Calculated properties

Calculations on a Mn_{i} center in alpha-Al2O3 with r²SCAN yield a QTAIM charge of the Mn atom with the defect in the +4 charge state of 1.89 e, a QTAIM charge of the Mn atom with the defect in the +3 charge state of 1.53 e, a QTAIM charge of the Mn atom with the defect in the +2 charge state of 1.12 e and a QTAIM charge of the Mn atom with the defect in the +1 charge state of 0.59 e.
Calculations on Mn on Si's site in diamond cubic Si (Fd-3m) with r²SCAN (remark: may be far off, from a poor partition) yield a QTAIM charge of the Mn atom with the defect in the +1 charge state of 0.40 e, a QTAIM charge of the Mn atom with the defect in the 0 charge state of 0.44 e and a QTAIM charge of the Mn atom with the defect in the -1 charge state of 0.47 e.
Calculations on carbon-site manganese in 3C-CSi (F4̄3m) with r²SCAN yield a QTAIM charge of the Mn atom with the defect in the +2 charge state of 0.17 e, a QTAIM charge of the Mn atom with the defect in the +1 charge state of -0.50 e and a QTAIM charge of the Mn atom with the defect in the 0 charge state of -0.67 e.
With r2SCAN+rVV10, we obtain for a top Mn atom (originally bonded to 5 Cl) carrying 1 CH3 (the surface has 1 Cl fewer) on (10-14) surface of MnCl2 (1.58 nm² supercell) a Bader partial charge on the manganese atom of 1.38 e, a net Bader charge of all ligands of -0.58 e, an outward displacement of the Mn atom of -0.02 Å, a shortest Mn–surface bond length of 2.44 Å and a number of remaining Mn–surface bonds of 3.
With r2SCAN+rVV10, we obtain for a Mn_{i} center in molybdenite (MoS2) (P63/mmc) a QTAIM charge of the Mn atom with the defect in the +2 charge state of 1.33 e, a QTAIM charge of the Mn atom with the defect in the +1 charge state of 1.22 e and a QTAIM charge of the Mn atom with the defect in the -2 charge state of 0.82 e.
With r2SCAN+rVV10, we obtain for a Mn_{W} center in 2H-WSe2 (P63/mmc) a QTAIM charge of the Mn atom with the defect in the 0 charge state of 0.93 e, a QTAIM charge of the Mn atom with the defect in the -1 charge state of 0.95 e and a QTAIM charge of the Mn atom with the defect in the -2 charge state of 1.01 e.